Simulation summary

compound & space group & functional & result \\
\hline
Li5AlS4 & P21/m & r2SCAN meta-GGA & calculated largest energy gap near the Fermi level 4.205 eV; calculated HOMO-LUMO gap 4.205 eV \\
trigonal SnPt$_2$Se$_6$ (tin platinum selenide) & P$\bar{3}$1m & HSEsol & calculated E$_g$^dir 1.352 eV; hole conductivity effective mass (directional harmonic mean) 0.696 m_0 \\